Compound	Space group	Case	Theory	Remark	Result
monoclinic HfO2	P21/c	F on O's site next to In on Hf's site, charge +1, spin 1/2, on the O site with 3 Hf at a mean 2.08 Å, about C1 symmetry, nucleus: O with 2 Hf at 2.04 to 2.10 Å and 1 In at 2.09 Å, 2.81 Å from the atom with the most spin	PBEsol on HSE06 geometries	-	¹⁷O isotropic hyperfine coupling constant -3.81 MHz; electron–nuclear dipolar coupling constant T for ¹⁷O (A∥ = A_iso + 2T) -9.05 MHz; ¹⁷O quadrupole coupling constant -1.96 MHz; Voronoi spin population of the atom 0.057 electrons
α-quartz SiO2	P3221	Os on Si's site, charge -1, spin 3/2, about C2 symmetry, nucleus: O with 2 Si at 1.60 to 1.62 Å, 4.36 Å from the atom with the most spin, mean of 2 alike	r2SCAN on HSE06 geometries	in a test radical the isotropic part was over 25% off the all-electron value	¹⁷O isotropic hyperfine coupling constant -0.62 MHz; electron–nuclear dipolar coupling constant T for ¹⁷O (A∥ = A_iso + 2T) -0.18 MHz